When an O atom (neighbours Ga at 1.82 Å (which has 4 O), Ga at 1.94 Å (4 O), Ga at 1.95 Å (4 O); 1.69 Å from the defect) at an O vacancy (charge +2; the missing O was bonded to 2 Ga and 1 Zn; nearest metals Ga at 1.9 Å, Ga at 2.1 Å, Zn at 2.5 Å, Ga at 3.4 Å and Ga at 3.5 Å) in a-GaZnO (Ga:Zn = 2:1) is calculated with HSE06 on r2SCAN geometries (remark: such values missed their lab check; a learned potential made the glass), the ¹⁷O quadrupolar coupling constant C_Q is 7.26 MHz and the quadrupole asymmetry parameter η is 0.17.

We ran r2SCAN with semicore states on an O atom (bonded to 1 Ga and 2 Zn at 1.83 to 1.99 Å) in amorphous Ga-Zn oxide (Ga:Zn = 1:2) (defect-free, quenched sample 7) (remark: such values missed their lab check; a learned potential made the glass) and found that its ¹⁷O quadrupolar coupling constant C_Q is 3.84 MHz.

When an O atom (bonded to 1 In, 1 Ga and 2 Zn; 3.32 Å from the defect) at interstitial H (charge +1; as a hydroxyl; nearest metals Ga at 2.5 Å, Ga at 2.5 Å, Zn at 2.9 Å, In at 3.0 Å and In at 3.9 Å) in amorphous In-Ga-Zn oxide (In:Ga:Zn = 1:2:1) is calculated with HSE06 on r2SCAN geometries (remark: such values missed their lab check; a learned potential made the glass), the ¹⁷O quadrupolar coupling constant C_Q is 1.55 MHz.

We ran HSE06 on r2SCAN geometries on an O atom (bonded to 1 In and 3 Zn; 2.66 Å from the defect) at an O vacancy holding one H (charge +1; as H on metal; the missing O was bonded to 1 In and 3 Zn; nearest metals Zn at 1.7 Å, In at 1.9 Å, Zn at 2.2 Å, Zn at 2.7 Å and In at 3.3 Å) in a-InZnO (In:Zn = 1:2) (remark: such values missed their lab check; a learned potential made the glass) and found that its ¹⁷O quadrupolar coupling constant C_Q is -3.35 MHz.